With LAK on r²SCAN geometries, we obtain for an O atom (bonded to 2 In and 1 Ga; to 2 In, 1 Ga and 1 Zn without the defect; 2.37 Å from the defect) at interstitial H (charge -1; as H on metal; nearest metals Zn at 1.6 Å, In at 1.8 Å, Ga at 2.5 Å, Zn at 3.0 Å and In at 3.2 Å) in a-InGaZnO4 obtained at a quenching rate of 270 K ps⁻¹ (remark: such values missed their lab check; a learned potential made the glass; usually not the lowest form at this charge) a ¹⁷O quadrupolar coupling constant C_Q of 5.44 MHz.